When Mo₄BCP₂ in P3̄m1, #164 is calculated with SevenNet-0 (machine-learned potential), the shear modulus (Hill average) is 60.51 GPa, the Young's modulus (Hill average) is 169.3 GPa, the elastic constant C11 is 333.7 GPa, the elastic constant C12 is 232.4 GPa, the elastic constant C13 is 259.0 GPa and the elastic constant C33 is 366.1 GPa.

When half-Heusler HfNiSn in F4̄3m, #216 (-4.5% [111] uniaxial strain) is calculated with r2SCAN meta-GGA, the energy relative to the unstrained cell is 26.05 meV/atom and the uniaxial stress, positive in tension is -9.978 GPa.